Simulation summary

missing oxygen atom with 2 added hydrogen atoms near the interface of o-Hf0.5Zr0.5O2(100) on a-Al2O3, depth in a-Al2O3 = 0.0 Å, relative to interface 1
functional: HISS
remark: one site in one model; a metastable level in HSE06; the same calculation in HSE06 missed its lab check
Fermi energy, from the orthorhombic Hf0.5Zr0.5O2 VBM, at which charge states +2 and +1 are equally stable: 5.63 eV
Fermi energy, from the orthorhombic Hf0.5Zr0.5O2 VBM, at which charge states +1 and 0 are equally stable: 3.91 eV